DFT results

hybrid DFT (HSE06) gives rhombohedral Mg3Ga3N5 (space group R3m) a volume of 11.8 Å³ per atom.

r2SCAN+rVV10 gives monoclinic Sr3LaBi3 (space group Cc) a formation energy of -1.20 eV per atom.

AMSET without the carriers' screening of phonons (r2SCAN's bands fitted to HSE06's, with spin-orbit coupling) predicts that tetragonal ordered Hg0.5Zn0.5SnP2 (space group I-42m) (temperature: 600, bands: hse06, carriers: holes, doping: 19) has a Seebeck coefficient with 10¹⁹ holes per cm³ at 600 K by AMSET of 400 μV/K, a peak power factor with holes at 600 K by AMSET of 45.7 μW/(cm K²), a peak power factor with holes at 600 K by AMSET along the best axis of 46.3 μW/(cm K²), a ratio of the best axis's peak power factor with holes at 600 K by AMSET to the worst axis's at that doping of 1.0 and a peak figure of merit with holes at 600 K for an assumed lattice of 1.17.

r2SCAN+rVV10 predicts that the (100) surface plane of orthorhombic HgCd2Te2Se (space group Cmc2_1) has a surface energy of 0.31 J/m².

DFT (r2SCAN) gives tetragonal Nb2RhB2 (space group P4/mnc) (spin-orbit: if heavy) a resistivity at 300 K of a square wire 8 nm wide in r2SCAN, with any correction for spin-orbit coupling of 136.7 μΩ cm.

r2SCAN+rVV10 gives K4Ba3Bi7O21 (space group R-3m) a magnetic moment of 0.00 μB per atom.

DFT (r2SCAN) gives monoclinic CuP2Se (space group C2/m) a volume of 19.3 Å³ per atom.

DFT (r2SCAN) predicts that triclinic Li8TaO6 (space group P-1) has a depth of absorption at 30.4 nm by TDDFT of 18.7 nm, a depth of absorption at 58.4 nm by TDDFT of 12.9 nm, a reflectance at 30.4 nm by TDDFT of 0.59 % and a reflectance at 58.4 nm by TDDFT of 4.6 %.